We ran r2SCAN on orthorhombic Fe6Al3VSi2 [No. 65] (+1.6% [001] uniaxial strain, lateral dimensions fixed) and found that its mean nearest-neighbor separation is 2.402 angstrom, its min. Al–1NN distance is 2.462 angstrom and its longest Al–neighbour distance in the first coordination sphere is 2.865 angstrom. When Au2BrI [P-421m] (+1% uniaxial strain along [110], other dimensions held) is calculated with r²SCAN+D3(BJ), the mean nearest-neighbor separation is 2.518 angstrom, the min. I–1NN distance is 2.610 angstrom and the longest I–neighbour distance in the first coordination sphere is 2.610 angstrom. When PbVO2H [P4/mmm] (on the lattice of BaVO2H) is calculated with r2SCAN, the mean nearest-neighbor separation is 2.139 angstrom and the average nearest-neighbor distance at the 12-coordinate Pb site is 2.806 angstrom. We ran r²SCAN+D3(BJ) on trigonal Al2S3 [No. 156] (in the Al2Se3 lattice) and found that its mean nearest-neighbor separation is 2.309 angstrom and its avg. 1NN shell distance (S site) is 2.347 angstrom.